Computed values

Formula & Symmetry & Case & Theory & Remark & Result \\
\hline
GaRu$_{2}$V & Fm-3m, No. 225 & (110)-oriented surface, d$_{slab}$ = 8.4 Å & hybrid DFT (HSE06) & doubtful: it includes the strain energy of another functional's geometry & surface energy per unit area 2.91 J/m2 \\
GeSi$_{2}$Ti$_{2}$V & Cmmm, No. 65 & (010)-oriented surface, d$_{slab}$ = 4.3 Å & DFT (r2SCAN) & - & electron work function 3.75 eV \\
SrTe$_{2}$ & I4/mcm, No. 140 & (100)-oriented surface, d$_{slab}$ = 13.8 Å & hybrid DFT (HSE06) & - & average nearest-neighbor distance 2.978 Å; slab thickness d between the centres of the outermost atoms 12.68 Å; minimum atomic pair distance r$_{min}$ 2.769 Å \\
Mo$_{3}$RbSe$_{3}$ & P6$_{3}$/m, No. 176 & (0001)-oriented surface, d$_{slab}$ = 6.7 Å & DFT (r2SCAN) & - & electron work function 4.16 eV \\
zirconium trisulfide (ZrS$_{3}$) & - & Cl substitutional on S (3-fold site) in a sheet, 8.33% Cl substitution & DFT (r2SCAN) & doubtful & electron work function 5.88 eV \\
Pd$_{12}$S$_{2}$SeTe & Imm2, No. 44 & - & hybrid DFT (HSE06) & - & D(E) averaged from about 0.4 eV below to about 0.4 eV above E$_{F}$ 0.290 states/eV per atom \\
HgKSe & C2/m, No. 12 & (001)-oriented surface, d$_{slab}$ = 21.7 Å & rSCAN & doubtful: it includes the strain energy of another functional's geometry & surface energy per unit area 0.16 J/m2 \\
FeMg$_{4}$Rh$_{5}$ & P4/mmm, No. 123 & (101)-oriented surface, d$_{slab}$ = 6.0 Å & DFT-PBEsol & - & electron work function 3.89 eV \\
Cu2O & Pn-3m & Te substituting for Cu, 1 in 16 & DFT-PBEsol & - & ΔE$_{sub}$ 0.87 eV \\
SSb & P-3m1, No. 164 & Bi substitutional on Sb (site 2 of 3), on 1 of 18 sublattice sites & M05-2X & - & calculated max. energy gap near E$_{F}$ 1.705 eV; calculated E$_{gap}$ (HOMO-LUMO) 1.705 eV \\
Ca2Ni & Pnma & - & PET-OMat-S (machine-learned potential) & - & isotropic shear modulus μ (Hill approximation) 14.32 GPa; isotropic Young's modulus in the Voigt–Reuss–Hill (VRH) scheme 36.11 GPa; Poisson's ratio (Voigt–Reuss–Hill average) 0.261; v$_{L}$ (polycrystal) 4.057 km s⁻¹; transverse sound velocity v$_{t}$ of the polycrystalline aggregate 2.307 km s⁻¹; θ$_{D}$ from the mean sound velocity 249.8 K \\
AgS$_{2}$Y & - & thin (001)-oriented layer, roughly 12 angstroms thick, using the ordered phase's crystallographic axes, outermost sulfur atoms replaced by tellurium & hybrid DFT (HSE06) & - & calculated direct gap E$_{g}$,dir 2.494 eV \\
BaF$_{6}$Os & R-3m, No. 166 & Ca substitutional on Ba, on 1 of 4 sublattice sites & DFT (r2SCAN) & - & ΔE$_{sub}$ 1.32 eV \\
Ga$_{4}$Rh & P-42$_{1}$c, No. 114 & (001)-oriented surface, d$_{slab}$ = 9.7 Å & DFT-PBEsol & - & electron work function 4.42 eV \\
bcc chromium metal & - & Sb substitutional, on 1 of 32 sublattice sites & DFT (r2SCAN) & - & a-axis lattice constant 2.851 Å; average nearest-neighbor distance at the 8-coordinate dopant site 2.578 Å; volume change per atom 2.315 % \\
LaSe$_{5}$Y$_{4}$ & R-3m, No. 166 & - & PET-OMAD-S (machine-learned potential) & without LO-TO splitting & maximum zone-center phonon frequency (no LO-TO splitting) 205 cm-1 \\
TiRu2Ni3Al4 & - & (110) film, about 8 Å thick, with Si for the outermost Al & DFT-PBEsol & - & electron work function 4.75 eV \\
CoCuScSn & F-43m, No. 216 & neutral Cu vacancy, periodic cell with 32 atoms & r²SCAN+rVV10 & - & spin polarization near the Fermi level -48.49 %; net magnetic moment of the simulation cell (spin only) 10.98 μ_B; maximum local spin moment 1.725 μ_B \\
Cr3N2 & R-3c & (0001) surface, 7.1 Å film & DFT (LDA) & doubtful: it includes the strain energy of another functional's geometry & surface energy per unit area 2.63 J/m2 \\
Br$_{12}$Cs$_{3}$Pb$_{4}$Rb & Im-3m, No. 229 & - & hybrid DFT (HSE06) & - & crystal density 4.464 g/cc; average nearest-neighbor distance 3.224 Å; a-axis lattice constant 11.91 Å; average distance d$_{avg}$ from Cs to the 12 nearest atoms 4.217 Å; average distance d$_{avg}$ from Rb to the 12 nearest atoms 4.196 Å \\
Ba2Sr7 & P-3m1 & (0001) surface, 12.3 Å film & HISS & - & calculated VBM–CBM gap 0.00 eV \\
stannite copper cobalt tin selenide & - & Pb substitutional on Cu, on 1 of 8 sublattice sites & DFT (r2SCAN) & - & a-axis lattice constant 5.733 Å; unit-cell parameter c 11.52 Å; average nearest-neighbor distance at the 4-coordinate dopant site 2.847 Å; volume change per atom 4.697 % \\
CrTi$_{2}$Zn & P4/mmm, No. 123 & (110)-oriented surface, d$_{slab}$ = 6.5 Å & DFT-PBEsol & - & D(E) averaged from about 0.2 eV below to about 0.2 eV above E$_{F}$ 1.399 states/eV per atom \\
Sn$_{4}$TaTi & I4/mcm, No. 140 & neutral Sn self-interstitial, periodic cell with 24 atoms & HSEsol & - & D(E) averaged from about 0.4 eV below to about 0.4 eV above E$_{F}$ 0.367 states/eV per atom \\